Computed values

1. titanium monosulphide, (101̄0) thin film, about 8 Å thick, with O for the outermost S: r2SCAN meta-GGA density of states within about 0.2 eV of the Fermi level 0.978 states/eV per atom